Computed values

the YCl2 + Cl⁻ channel of DEA to gaseous YCl3 was studied in r2SCAN-D4//ωB97X-D3(BJ) (remark: not checked against measurements), where its thermodynamic threshold energy at 0 K equals 1.75 eV.
Within B2GP-PLYP-D3(BJ)//ωB97X-D3(BJ), the gas-phase dissociative ionization e⁻ + HNEtMe → CH3NHCHCH3⁺ + H + 2 e⁻ (parent molecule: ethylmethylamine) (remark: this method's mean absolute error is over its lab check's limit) is found to have a thermodynamic threshold energy at 0 K of 9.03 eV.
the TiCl3(OH2) + Cl⁻ channel of DEA to gaseous TiCl4(OH2) was studied in PBE0-D3(BJ)//ωB97X-D3(BJ) (remark: not checked against measurements), where its thermodynamic threshold energy at 0 K equals -0.31 eV.
Within PBE0-D3(BJ)//ωB97X-D3(BJ), the O⁻ + SbBr⁺ ion-pair channel of gas-phase SbOBr under electron impact (remark: not checked against measurements) is found to have a thermodynamic threshold energy at 0 K of 11.11 eV.
the gas-phase dissociative electron attachment e⁻ + SnCl(NH2) → Sn(NH2) + Cl⁻ was studied in B2GP-PLYP-D3(BJ)//ωB97X-D3(BJ) (remark: not checked against measurements), where its thermodynamic threshold energy at 0 K equals 0.57 eV.
the gas-phase dissociative ionization e⁻ + InMe2(NMe2) → InMe(NMe2)⁺ + CH3 + 2 e⁻ was studied in ωB97M-V//ωB97X-D3(BJ) (remark: not checked against measurements), where its thermodynamic threshold energy at 0 K equals 8.88 eV.
Within ωB97M-V//ωB97X-D3(BJ), the gas-phase dissociative electron attachment e⁻ + InMe(NiPr2) → InMe⁻ + NiPr2 (remark: not checked against measurements) is found to have a thermodynamic threshold energy at 0 K of 0.93 eV.
Within PBE0-D3(BJ)//ωB97X-D3(BJ), the gas-phase dissociative electron attachment e⁻ + MgCl(NHMe) → MgCl⁻ + NHMe (remark: not checked against measurements) is found to have a thermodynamic threshold energy at 0 K of 1.40 eV.
dissociative ionization of gaseous Mo(CO)5(PH3) to Mo(CO)4(PH3)⁺ + CO + 2e⁻ by electron impact was studied in PBE0-D3(BJ)//ωB97X-D3(BJ) (remark: not checked against measurements), where its thermodynamic threshold energy at 0 K equals 9.48 eV.
the gas-phase dissociative ionization e⁻ + SnH(OMe)3 → Sn(OMe)3⁺ + H + 2 e⁻ was studied in B2GP-PLYP-D3(BJ)//ωB97X-D3(BJ) (remark: not checked against measurements), where its thermodynamic threshold energy at 0 K equals 10.42 eV.
Within r2SCAN-D4//ωB97X-D3(BJ), the gas-phase dissociative electron attachment e⁻ + Hdmae → NMe2 + CH2CH2OH⁻ (parent molecule: 2-dimethylaminoethanol) (remark: not checked against measurements) is found to have a thermodynamic threshold energy at 0 K of 2.54 eV.
Within PBE0-D3(BJ)//ωB97X-D3(BJ), the process ZrF2Cl(g) + e⁻ → ZrF2(g) + Cl⁺(g) + 2e⁻ (remark: not checked against measurements; a ground state's spin is unsure) is found to have a thermodynamic threshold energy at 0 K of 18.29 eV.
Within r2SCAN-D4//ωB97X-D3(BJ), the gas-phase dissociative electron attachment e⁻ + Pd(OAc) → Pd⁻ + OAc (remark: not checked against measurements) is found to have a thermodynamic threshold energy at 0 K of 2.23 eV.
Within B2GP-PLYP-D3(BJ)//ωB97X-D3(BJ), the RhO + I⁻ channel of DEA to gaseous RhOI (remark: not checked against measurements) is found to have a thermodynamic threshold energy at 0 K of -0.50 eV.
the RuH2F + F⁻ channel of DEA to gaseous RuH2F2 was studied in B2GP-PLYP-D3(BJ)//ωB97X-D3(BJ) (remark: not checked against measurements; a species has a lower, rearranged form), where its thermodynamic threshold energy at 0 K equals 1.51 eV.
the gas-phase ion-pair formation e⁻ + Ru(EtCp)Me → Ru(EtCp)⁺ + CH3⁻ + e⁻ was studied in r2SCAN-D4//ωB97X-D3(BJ) (remark: not checked against measurements), where its thermodynamic threshold energy at 0 K equals 8.59 eV.